Formula  Symmetry  Theory  Remark  Result
GdCo$_{9}$Si$_{2}$  I4$_{1}$/amd  DFT-r2SCAN  metallic, and in good metals electrons carry most of the heat  B/G ratio 2.53; speed of sound (longitudinal) 5.38 km/s; S-wave velocity V$_{S}$ 2.74 km/s; average sound velocity 3.07 km/s; Debye temperature T$_{D}$ 396 K; amorphous limit of the lattice thermal conductivity 1.1 W m⁻¹ K⁻¹
TlBiPo2  R-3m  r2SCAN+rVV10  -  average QTAIM charge of Tl 0.35 e; average QTAIM charge of Bi 0.60 e; average QTAIM charge of Po -0.48 e
Ba$_{3}$Ca$_{3}$Ag$_{4}$  Amm2  DFT-r2SCAN  -  ΔE$_{f}$ -0.22 eV/atom
hexagonal TiCrIr₆  P6̄m2  DFT-r2SCAN  -  11 component of the elastic stiffness tensor in Voigt notation 578 GPa; 12 component of the elastic stiffness tensor in Voigt notation 174 GPa; 13 component of the elastic stiffness tensor in Voigt notation 166 GPa; 33 component of the elastic stiffness tensor in Voigt notation 601 GPa; 44 component of the elastic stiffness tensor in Voigt notation 147 GPa
Ba$_{2}$GaSn$_{4}$  P2$_{1}$/m  DFT-r2SCAN  -  mean atomic volume 34.5 Å³/atom
Hf$_{4}$Ni$_{2}$SbP  Pm  DFT-r2SCAN  -  calculated band gap 0.00 eV
K$_{4}$Nb$_{8}$SiO$_{18}$(PO$_{4}$)$_{4}$  P-4m2  DFT-r2SCAN  -  EFG V$_{zz}$ (Si) 0.40 ×10²¹ V/m²; asymmetry parameter η of the Si EFG tensor 0.00; EFG V$_{zz}$ (P) -1.96 ×10²¹ V/m²; asymmetry parameter η of the P EFG tensor 0.23
Tb$_{5}$Ni$_{2}$In$_{4}$  Pbam  DFT-r2SCAN  -  mean atomic volume 23.3 Å³/atom
Pd$_{4}$AuBi  C2/m  DFT-r2SCAN  -  average interband ε₂ between 800 and 2500 nm 47
CaZnV$_{2}$O$_{6}$  P-1  DFT-HSE06  -  calculated band gap 2.47 eV
Cu8Zn3  C2/m  DFT-r2SCAN  -  density of states at the Fermi level 0.27 per eV per atom
La$_{3}$RuPt$_{2}$  P4/mmm  DFT-r2SCAN  -  Pt 5d orbital occupancy per atom 9.0; occupied Pt 5d band centre relative to E$_{F}$ -3.32 eV
Cs$_{2}$K$_{3}$NaCl$_{6}$  C2/m  DFT-HSE06  -  calculated band gap 6.25 eV
Sr$_{4}$Nb$_{5}$O$_{15}$  C2/m  DFT-r2SCAN  metallic, and in good metals electrons carry most of the heat  B/G ratio 1.91; speed of sound (longitudinal) 7.82 km/s; S-wave velocity V$_{S}$ 4.34 km/s; average sound velocity 4.83 km/s; Debye temperature T$_{D}$ 606 K; amorphous limit of the lattice thermal conductivity 1.6 W m⁻¹ K⁻¹
Fe$_{7}$Ir  I4/mmm  DFT-r2SCAN  -  Fe 3d projected DOS at the Fermi level (states/eV per Fe atom) 0.56; Ir 5d projected DOS at the Fermi level (states/eV per Ir atom) 0.24
TlAgScBr$_{6}$  C2  r2SCAN+rVV10 shifted to the HSE06 gap  -  calculated onset energy in excess of the band gap E$_{g}$ 0.08 eV; E$_{onset}$ (direct absorption, α = 10/μm) 0.79 eV; α at 589 nm (direct transitions only) 13 per μm; η$_{max}$ of an ideal 0.5 μm thick solar cell (direct transitions only) 21.8 %
TlBa$_{2}$OsO$_{6}$  C2/m  DFT-r2SCAN  -  calculated E$_{g}$ (with SOC) 0.00 eV
Cs$_{2}$C$_{2}$O$_{4}$  P2$_{1}$/c  DFT-r2SCAN  -  m$_{e}$* (4° from [100]) 1.9 m_e; electron effective mass along b 6.0 m_e; electron effective mass m$_{e}$* at 4° from the (001) normal 19 m_e
NaCuSe  P4/nmm  DFT-r2SCAN  -  electron effective mass in the ab plane 0.12 m_e; electron effective mass along the c axis 0.16 m_e
HfTiSi$_{2}$  Pmn2$_{1}$  DFT-r2SCAN  -  ε$_{2}$^inter(0.5 eV) 71; ε$_{2}$^inter(0.75 eV) 47; ε$_{2}$^inter(1 eV) 38; ε$_{2}$^inter(1.25 eV) 31; ε$_{2}$^inter(1.5 eV) 26; ε$_{2}$^inter(2 eV) 18
Dy$_{2}$AlGe$_{2}$  P4/mbm  DFT-r2SCAN  -  absorption cross section per unit volume of a small sphere in water from 400 to 700 nm 10 μm²/μm³; absorption cross section per unit volume of a small sphere in water from 700 to 1350 nm 4.5 μm²/μm³
Nb$_{6}$Mo$_{5}$Cu  Immm  DFT-r2SCAN  -  calculated band gap 0.00 eV
CaRhGe$_{2}$  Immm  DFT-r2SCAN  -  unscreened free-electron (Drude) plasma energy 3.25 eV; minimum unscreened plasma energy over polarizations 2.11 eV; lowest bulk plasmon energy 15.71 eV; plasmonic quality factor −ε$_{1}$/ε$_{2}$ at 633 nm 0.23; solar absorptance at zero transmittance 43 %; VLT (10 nm film) 34 %
ZrAgIn  P63/mmc  DFT-r2SCAN  -  EFG V$_{zz}$ (In) 12.3 ×10²¹ V/m²; asymmetry parameter η of the In EFG tensor 0.00; modulus of the indium nuclear quadrupole coupling e²Qq/h 230 MHz; highest ν$_{NQR}$(In) 38.3 MHz